GaOPSSe2 (space group P1) was studied in r²SCAN, where its average high-frequency dielectric constant equals 4.987 and its static refractive index n(0) averaged over directions equals 2.233. AlCs2ScTe4 (space group C2) was studied in GGA-PBEsol, where its average high-frequency dielectric constant equals 5.090 and its static refractive index n(0) averaged over directions equals 2.256. BaCdOPo (space group P63mc) (+2.25% biaxial strain in the (10-10) plane, other dimensions held) was studied in r²SCAN (remark: doubtful), where its average high-frequency dielectric constant equals 6.426 and its static refractive index n(0) averaged over directions equals 2.535. Within AM05, Ge2O8TiZr (space group I-4) is found to have an average high-frequency dielectric constant of 5.726, a static refractive index n(0) averaged over directions of 2.393 and a linear birefringence (e-ray index minus o-ray index) of -0.096. Within GGA-PBEsol, InN6Sc2Y3 (space group C2/m) (+2.4% uniaxial strain along [010]) (remark: doubtful) is found to have an average high-frequency dielectric constant of 10.37 and a static refractive index n(0) averaged over directions of 3.220. Within r²SCAN+D3(BJ)-ATM, Cl3Cs (space group R-3m) is found to have an average high-frequency dielectric constant of 3.226, a static refractive index n(0) averaged over directions of 1.796 and a linear birefringence (e-ray index minus o-ray index) of 0.633. CNNa (space group Pnma) was studied in r²SCAN, where its average high-frequency dielectric constant equals 1.655 and its static refractive index n(0) averaged over directions equals 1.286. Experimentally, CNNa (Fm-3m) has a refractive index of 1.452 (at 589 nm, 298 K). CdMg3S2Te2 (space group Pm) (+1.5% biaxial strain in the (001) plane) was studied in GGA-PBEsol (remark: doubtful), where its average high-frequency dielectric constant equals 5.607 and its static refractive index n(0) averaged over directions equals 2.368. rock-salt BrTl (space group Fm-3m) was studied in r²SCAN, where its average high-frequency dielectric constant equals 4.517, its static refractive index n(0) averaged over directions equals 2.125 and its linear birefringence (e-ray index minus o-ray index) equals 0.000. Experimentally, BrTl (CsCl type, Pm-3m) has a refractive index of 2.384 (at 650 nm). Experimentally, BrTl (cubic, Pm-3m) has an electronic permittivity of 5.34. Ba2AuO2Cl (space group R-3m) (+2% biaxial strain in the (11-20) plane) was studied in N12, where its average high-frequency dielectric constant equals 3.455 and its static refractive index n(0) averaged over directions equals 1.859. LiO (space group C2/m) was studied in r²SCAN+D3(BJ), where its average high-frequency dielectric constant equals 2.679 and its static refractive index n(0) averaged over directions equals 1.637. Within r²SCAN, B2PAs (space group I-42d) (-4.5% uniaxial strain along [110]) (remark: doubtful) is found to have an average high-frequency dielectric constant of 9.142 and a static refractive index n(0) averaged over directions of 3.024.